Computed values

With r2SCAN ΔSCF on r2SCAN+rVV10 geometries, we obtain for an Al atom (bonded to 3 C, and to 3 O of the surface) of intact adsorbed AlMe3 on bare α-Al2O3(0001) (coverage 0.73 per nm²) (remark: its lab check passed, but had no case like this; at best metastable, as a reacted form is lower) an Al 2p3/2 core-level shift with respect to the substrate line of 1.19 eV, a ΔBE_initial(Al 2p3/2) vs. substrate peak of 1.32 eV and a final-state component of the Al 2p3/2 CLS (referenced to the substrate line) of -0.13 eV.